Computed values

TaWO4 in Cmmm, (100) face, 7.0-Å-thick slab | PBE | E_vac − EF 4.8 eV
Y2Ni2Ge in Immm, (100) face, 8.2-Å-thick slab | r2SCAN | E_vac − EF 3.5 eV